Simulation summary

Within r2SCAN+rVV10, Co_2/CH$_3$–Si(111) (one CH$_3$ on each top-layer Si atom) (lowest-energy geometry found, no chemical reaction with the support) (remark: this method missed its lab check; may include a change of the surface itself; an atom lies within the surface; a much lower form may have been missed; the flat form isn't level) is found to have an average energy per atom needed to remove all atoms of the cluster from the surface to vacuum as free atoms of 3.45 eV.
Within DFT-PBEsol, Pt_5 on bare β-Mo$_2$N-type tetragonal W$_2$N(001) (lowest-energy geometry found, no chemical reaction with the support) (remark: the same calculation in r2SCAN+rVV10 missed its lab check; rests on an intact structure that is metastable against reacting with the surface; the program warned about an electronic state; the surface is metastable, as it has a lower form) is found to have an average energy per atom needed to remove all atoms of the cluster from the surface to vacuum as free atoms of 6.77 eV.
Within DFT-PBEsol, W(110)-supported Sn3 cluster (lowest-energy geometry found, no chemical reaction with the support) (remark: the same calculation in r2SCAN+rVV10 missed its lab check; the program warned about an electronic state) is found to have an average energy per atom needed to remove all atoms of the cluster from the surface to vacuum as free atoms of 4.88 eV.
Within rev-vdW-DF2, a cluster of 4 Ni atoms on the bare AlN(10$\bar{1}$0) surface (lowest-energy geometry found, no chemical reaction with the support) (remark: the same calculation in r2SCAN+rVV10 missed its lab check; the program warned about an electronic state) is found to have an average energy per atom needed to remove all atoms of the cluster from the surface to vacuum as free atoms of 3.71 eV.
Within HSE06+D3(BJ)//r2SCAN+rVV10, a cluster of 4 Mg atoms on a WSe$_2$ monolayer (lowest-energy geometry found, no chemical reaction with the support) (remark: the same calculation in r2SCAN+rVV10 missed its lab check) is found to have an average energy per atom needed to remove all atoms of the cluster from the surface to vacuum as free atoms of 0.77 eV and a fragmentation energy into adsorbed clusters of 2 and 2 atoms of 0.81 eV.
Within HSE06+D3(BJ)//r2SCAN+rVV10, a 6-atom ruthenium cluster supported on hydroxylated α-Al$_2$O$_3$(0001) bearing 15.3 bridging OH per square nanometre (lowest-energy geometry found, no chemical reaction with the support) (remark: the same calculation in r2SCAN+rVV10 missed its lab check; the program warned about an electronic state) is found to have an average energy per atom needed to remove all atoms of the cluster from the surface to vacuum as free atoms of 3.04 eV and a fragmentation energy into adsorbed clusters of 4 and 2 atoms of 4.14 eV.
Ni_6 on ML 1T-HfS$_2$ (lowest-energy geometry found, no chemical reaction with the support) was studied in rev-vdW-DF2 (remark: the same calculation in r2SCAN+rVV10 missed its lab check; a larger cell may hold a lower, longer shape; rests on an intact structure that is metastable against reacting with the surface; the program warned about an electronic state; the flat form isn't level), where its average energy per atom needed to remove all atoms of the cluster from the surface to vacuum as free atoms equals 4.01 eV.
Within HSE06+D3(BJ)//r2SCAN+rVV10, a 6-atom Cu cluster on Ge(100)-(2×1), with one H on each dimer atom (lowest form found, unreacted with the surface) (remark: the same calculation in r2SCAN+rVV10 missed its lab check; a larger cell may hold a lower, longer shape; rests on an intact structure that is metastable against reacting with the surface; the program warned about an electronic state) is found to have an average energy per atom needed to remove all atoms of the cluster from the surface to vacuum as free atoms of 2.34 eV and a fragmentation energy into adsorbed clusters of 4 and 2 atoms of 1.21 eV.